orthorhombic PdSeS in P2_12_12_1, No. 19
functional: r2SCAN+rVV10
crystallographic density D_x: 5.86 g/cm³
signed distance to the hull of all other phases (positive above): 14 meV/atom
energy of cohesion: 3.73 eV per atom